## model 3 of the SiO2/Si(001) interface, Si dangling bond (backed by three Si, a model of the Pb1 centre) (charge 0; spin moment 1 μB; 1.1 Å into the Si from the interface; nearest its centre are Si at 0.0 Å, Si at 2.3 Å and Si at 2.3 Å) in a stack
PBEsol on HSE06 geometries results
remark: atoms' shifts narrowly missed their lab check; one small model of the interface
defect-induced initial-state Si 2p core-level shift for one atom 0.0 Å from the defect center: 0.23 eV
defect-induced initial-state Si 2p binding-energy shift averaged over 3 atoms 2.3 Å from the defect center: 0.05 eV
defect-induced initial-state O 1s core-level shift for one atom 3.2 Å from the defect center: -0.03 eV
defect-induced initial-state O 1s binding-energy shift averaged over 2 atoms 3.3 Å from the defect center: 0.03 eV
defect-induced initial-state O 1s core-level shift for one atom 3.4 Å from the defect center: 0.01 eV
defect-induced initial-state Si 2p core-level shift for one atom 3.5 Å from the defect center: 0.05 eV